{"compound": "hexagonal MoP", "system": "-1.2% biaxial strain in the (0001) plane", "method": "GGA-PBEsol", "(0001) out-of-plane strain [%]": 0.794}
{"compound": "MgCdSn2O6", "space_group": "No. 146", "system": "-2% biaxial strain in the (0001) plane", "method": "GGA-PBE", "(0001) out-of-plane strain [%]": 1.704}
{"compound": "TaNbP2", "space_group": "P-6m2", "system": "+1.5% biaxial strain in the (0001) plane", "method": "GGA-PBEsol", "(0001) out-of-plane strain [%]": -1.088}
{"compound": "InGa3Al2N6", "space_group": "No. 156", "system": "-1.2% biaxial strain in the (0001) plane", "method": "GGA-PBE", "(0001) out-of-plane strain [%]": 0.605}